formula; space group; case; functional; remark; vertical absorption energy for exciting an electron from the defect at charge -1 to the conduction band [eV]
HfZrO4 (hafnium zirconate); #7; substitutional sulfur impurity at the oxygen site, 1Hf+2Zr-coordinated O site (mean 2.11 Å), net spin polarization 0 μB in the 0 charge state and 1 μB in the -1 charge state, 0 state taken in its metastable configuration; r2SCAN; such energies were too low in their lab check; 0.60